DFT results

PBEsol ΔSCF on HSE06 geometries predicts that a Si atom (bonded to 1 H at 1.47 Å and 3 O at 1.61 to 1.64 Å; bonded to the added H; 3.4 Å into the amorphous SiO2 from the interface) at an O vacancy with added H (charge +1; 2.8 Å into the amorphous SiO2 from the interface) in a stack of a-SiO₂ on a-InGaZnO₄ (model 2) (remark: atoms' shifts narrowly missed their lab check; one small model of the interface; atoms move off their sites; the frozen core made Si's shifts 12% too large in test molecules) has a core-level Si 2p binding-energy shift (relative to the same atom without the defect) of 0.87 eV, an initial-state part of the Si 2p shift (relative to the same atom without the defect) of 0.90 eV and a final-state (screening) part of the Si 2p shift (relative to the same atom without the defect) of -0.03 eV.